First-principles data

ωB97M-V//r²SCAN+rVV10 run on N₂O on Si-CH₃-terminated α-cristobalite SiO₂(101) (4.9 Si-CH₃ per nm²), non-dissociative adsorption, θ = 0.61 nm⁻² (remark: not checked against measurements; at best metastable, as a reacted form is lower in r2SCAN+rVV10) finished: E_slab+ads − E_slab − E_ads,free = -0.25 eV